DFT results

When the reaction Sn(Me2amd)3* + F* → Sn vacancy + SnF(Me2amd)3(g) (Me2amd = N,N'-dimethylacetamidinate) at a top Sn atom (originally bonded to 5 O and 1 F) on fluorinated rutile SnO2 (110) facet with 9.3 × 10¹⁴ F atoms/cm² (1.29 nm² cell) is calculated with r2SCAN+rVV10 (remark: not checked against measurements; a state may be metastable; crowded by its periodic images; sensitive to the slab's thickness), the etch product desorption energy is 3.58 eV.
When the (32-51) twinning boundary in Zr (hcp) is calculated with PBEsol + Landauer transport (remark: the same calculation in r2SCAN missed its lab check), the area-specific resistance is 2.11 fΩ m², the mean reflection coefficient for electrons is 52.3 % and the Landauer conductance per unit area is 0.2475 ×10¹⁵ S/m².
When the band of the N-H stretch of NH bonded to two Si (one mode per cell) at the reacting site after the step N-H* + B2H6 → N-B2H5* + H2 on β-Si3N4(0001) with 6.0 NH2 and 6.0 NH per nm² (1.5 nm² cell) is calculated with DFT-PBEsol (remark: such values missed their lab check in r2SCAN+rVV10; the product may have lower forms), the ω_harm is 3395 cm⁻¹.
We ran PBEsol on HSE06 geometries on Al replacing Zr complexed with W replacing Hf in ordered Hf0.5Zr0.5O2 (space group Pc) (polar orthorhombic phase, Hf and Zr in alternate (001) planes, charge -1, spin 1, about C1 symmetry, nucleus: W with 7 O at 2.02 to 2.27 Å, part of the defect and with the most spin) (remark: transition-metal guests' couplings missed their lab check; much of the isotropic part may be the PAW potential's error; the PAW potential made test molecules' isotropic parts too large; the orbital term is left out, and may be large; the isotropic part lacks core polarization) and found that its ¹⁸³W Fermi contact coupling a_iso is -113 MHz.
When an intermediate of the gas-phase ligand exchange MgCp2 + AlCl3 → MgCpCl + AlCpCl2 (singlet, with both the old and the new bonds) is calculated with ωB97X-D3(BJ), the d(Mg–C) for the bond broken by the reaction is 2.50 Å, the MBO of the Mg–C bond that breaks in the reaction is 0.37, the d(Al–Cl) for the bond broken by the reaction is 2.19 Å, the MBO of the Al–Cl bond that breaks in the reaction is 0.82, the Mg-Cl internuclear distance for the bond formed in going from reactants to products is 2.45 Å and the Mayer bond index of the Mg-Cl bond that the reaction creates is 0.40.
When an O atom (neighbours In at 2.19 Å (which has 6 O), In at 2.20 Å (5 O), In at 2.25 Å (6 O), In at 2.30 Å (6 O); 2.02 Å from the defect) at an O vacancy (charge +2; the missing O was bonded to 2 In and 2 Ga; nearest metals Ga at 2.3 Å, Ga at 2.3 Å, In at 2.4 Å, In at 2.4 Å and In at 3.6 Å) in a-In-Ga-O (cation ratio In:Ga = 2:1) is calculated with r2SCAN with a full core hole (remark: such values missed their lab check; a learned potential made the glass), the O K-edge XANES onset shift (same atom, with defect minus without) is 0.13 eV and the O K-edge NEXAFS centroid shift referenced to the same atom without the defect is -0.65 eV.
When S at the Σ5 (001) twist grain boundary in fcc Ir (substituting for Ir, 1.35 solute atoms per nm²) is calculated with DFT-r2SCAN, the nearest-neighbor S-Ir distance (shortest) is 2.22 Å, the Bader charge of the S solute is -0.25 e and the Δδn (normal expansion, relative to clean GB) is 0.01 Å.
When sodium impurity at the CSL Σ3 (111)[1-10] symmetric tilt boundary in face-centred cubic copper (most stable site, one solute atom per 0.66 nm²) is calculated with DFT-r2SCAN, the distance from the Na solute to the nearest Cu atom is 2.60 Å, the Bader charge of the Na solute is 0.74 e and the V_Voronoi of the Na solute is 12.5 Å³.